First-principles data

formula & space group & theory & remark & formation energy from the elements [eV atom⁻¹] \\
\hline
V$_3$Ag & Cmmm, orthorhombic & SCAN & - & 0.12 \\
LaAuZnSb$_2$ & P3m1, trigonal & rVV10 & - & -0.56 \\
RhCu$_2$ & P-62m, hexagonal & PBEsol & - & 0.19 \\
TeAsCl & P6$_3$mc, hexagonal & r²SCAN & doubtful: it includes the strain energy of another functional's geometry & -0.36 \\
ScSeF & Cmcm, orthorhombic & PET-MAD-S 1.6 (machine-learned potential) & - & -2.96 \\
Zn$_4$S$_3$Se & Pmm2, orthorhombic & mBEEF & doubtful: it includes the strain energy of another functional's geometry & -0.85 \\
Ir$_3$PtSi$_4$ & P4/mmm, tetragonal & PBEsol & - & -0.35 \\
Rb2CsNbS4 & I-42m & PBEsol & - & -1.17 \\
Fr$_2$PBr$_5$ & I4mm, tetragonal & r²SCAN & - & -1.31 \\
HfZrSn2Se8 & P-1 & r2SCAN+D3(BJ) & - & -0.94 \\
CdPbF$_6$ & R-3, rhombohedral & r2SCAN+rVV10 & - & -2.27 \\
ZrTiBSe & P-6m2, hexagonal & WC & doubtful: it includes the strain energy of another functional's geometry & -1.04 \\